Task: estimate the r2SCAN meta-GGA result for a (10-14)-oriented surface of NbVC₂ in R-3m (remark: on (10−14), O next to Nb, H to C).
Answer: EFS(H₂O dissociation, adjacent fragments, r²SCAN) -0.64 eV

Q: What does r2SCAN meta-GGA give for the (001) surface of PbYBi10OSe8 in Cm (remark: on the Se side of (001), O next to Y, H to O)?
A: The EFS(H₂O dissociation, adjacent fragments, r²SCAN) is -1.16 eV.